Computed values

MgGeO$_{3}$ in #155 | DFT-PBE (remark: doubtful) | m$_{h}$* (harmonic average over directions) 2.503 m_e
Cd$_{2}$HgCl$_{6}$ in #12 | DFT (LDA) | m$_{h}$* (harmonic average over directions) 1.356 m_e | Voigt–Reuss–Hill shear modulus 11.25 GPa | Young's modulus (Voigt–Reuss–Hill average) 29.61 GPa
Cs$_{6}$OBrCl$_{3}$ in #167 | DFT-PBEsol (remark: doubtful) | m$_{h}$* (harmonic average over directions) 5.289 m_e
BiSbS$_{3}$ in #11 | DFT-r2SCAN (remark: doubtful) | m$_{h}$* (harmonic average over directions) 0.404 m_e
Li$_{2}$Ag$_{2}$SO in #71 | DFT-PBE | m$_{h}$* (harmonic average over directions) 0.936 m_e | Voigt–Reuss–Hill shear modulus 9.41 GPa | Young's modulus (Voigt–Reuss–Hill average) 26.41 GPa | maximum zone-centre vibrational frequency of the computational cell 538.6 cm⁻¹ | enthalpy of mixing ΔH$_{mix}$ from the I4/mmm end members LiAgO and LiAgS 17.74 meV per atom | ν$_{VRH}$ 0.403
SnGeSi$_{6}$O$_{16}$ in #71 | DFT-PBEsol | m$_{h}$* (harmonic average over directions) 1.299 m_e | enthalpy of mixing ΔH$_{mix}$ from the Cmmm end members GeSi$_{3}$O$_{8}$ and SnSi$_{3}$O$_{8}$ 6.635 meV per atom
Ca$_{2}$HfGeO$_{6}$ in #225 | DFT-r2SCAN (remark: doubtful) | m$_{h}$* (harmonic average over directions) 1.181 m_e
Ge$_{3}$Si$_{3}$N$_{8}$ in #44 | DFT (LDA) | m$_{h}$* (harmonic average over directions) 0.739 m_e
InAlSO$_{2}$ in #1 | DFT-PBEsol | m$_{h}$* (harmonic average over directions) 1.422 m_e
KNa2SbS4 in I-42m | PBE+D4 | m$_{h}$* (harmonic average over directions) 1.063 m_e
Ba2SrHfTi2O9 in P3m1 | WC (remark: doubtful) | m$_{h}$* (harmonic average over directions) 1.138 m_e
LuGaO$_{3}$ in #161 | DFT-PBEsol (remark: doubtful) | m$_{h}$* (harmonic average over directions) 7.274 m_e